{"formula": "PdO2F5", "sg": "P1", "case": "at 1.5 GPa", "xc": "rev-vdW-DF2", "remark": "doubtful", "refractive index n (λ = 589 nm)": 1.770, "k (589 nm)": 1.585}